Calculated properties

## ditungsten nitride (W2N) [P-31m], +2% biaxial strain in the (0001) plane, other dimensions held
optB88-vdW results
remark: doubtful
near-Fermi-level density of states (DOS, window half-width ≈ 0.2 eV): 0.516 states/eV per atom

## Ga2AlP2Sb [P3m1]
r2SCAN+rVV10 results
modulus of rigidity (Hill average): 45.31 GPa
Young's modulus E in the Hill approximation: 113.3 GPa
second-order elastic constant C11: 143.7 GPa
second-order elastic constant C12: 43.87 GPa
second-order elastic constant C13: 36.40 GPa